## Na2Ge2O5 (space group C2/m)
MACE-MPA-0 (machine-learned potential) results
mean atomic volume: 13.7 Å³/atom

## TiAl3-type Pd3In (space group I4/mmm), +2.25% uniaxial strain along [110], other dimensions held
PBEsol results
remark: without LO-TO splitting
highest Γ-point phonon frequency: 196 cm^-1

## Ti$_5$Cu$_3$ (space group P$\bar{4}$m2, No. 115)
WC results
total magnetic moment per atom: 0.14 μB/atom

## wurtzite ZnSe (space group P63mc), -3% biaxial strain in the (10-10) plane
PBEsol results
ΔE vs. the undeformed cell: 15.51 meV/atom
mean in-plane stress σ$_∥$ (positive = tensile): -3.604 GPa